With r2SCAN, we obtain for Ta4Rh5In(110) (P4/mmm) (4.1 Å thick film) a calculated bandgap energy of 0.0 eV. With HISS, we obtain for LaRh2P2 (I4/mmm) a calculated bandgap energy of 0.0 eV. Calculations on ScIrCoIn(110) (F-43m) (4.4 Å thick film) with HSE06 yield a calculated bandgap energy of 0.0 eV. With HSE06, we obtain for ScPt5Zn4(110) (P4/mmm) (6.1 Å thick film) a calculated bandgap energy of 0.0 eV. With PBEsol, we obtain for a (0001) slab of Mg4IrCu2 (slab thickness of about 14 Å, indexed in the ordered cell, Mg atoms nearest the surface replaced with Al) a calculated bandgap energy of 0.0 eV. Calculations on Ir3Co4 (P-1) with HSE06 yield a calculated bandgap energy of 0.0 eV. With HSE06, we obtain for Mg4Pt2GaGe(11-20) (P-6m2) (6.5 Å thick film) a calculated bandgap energy of 0.0 eV. With PBEsol, we obtain for CaMg3La2Pt4 (C222) a calculated bandgap energy of 0.0 eV. With PBEsol+DMFT, we obtain for Y6Rh5Cu (Cmmm) a calculated bandgap energy of 0.0 eV. Calculations on Fe3CuSb4Te4 (Pm) with HISS (remark: not the ground state; doubtful) yield a calculated bandgap energy of 0.3 eV. Calculations on the (10-10) surface of Rb2AgCoCl6 (P-3m1) (17.8 Å film) with N12-SX yield a calculated bandgap energy of 2.7 eV. Calculations on K2SnBr4(100) (C2/m) (12.4 Å thick film) with GW (G0W0@r2SCAN) yield a calculated bandgap energy of 5.1 eV. Calculations on a (10-10) slab of Ca3Mg3In2Ga (slab thickness of about 14 Å, indexed in the ordered cell, Ca atoms nearest the surface replaced with Ba) with HISS yield a calculated bandgap energy of 0.0 eV. Calculations on Co2NiAl3(11-20) (P3m1) (6.7 Å thick film) with HSE06 yield a calculated bandgap energy of 0.0 eV. Calculations on the (100) surface of NiS2 (Pnnm) (18.1 Å film) with HSE06 yield a calculated bandgap energy of 0.0 eV. Measurements on bulk NiS2 (Pa-3) find a band gap of 0.27 eV. Calculations on CaAu2In (P63/mmc) with optB88-vdW yield a calculated bandgap energy of 0.0 eV.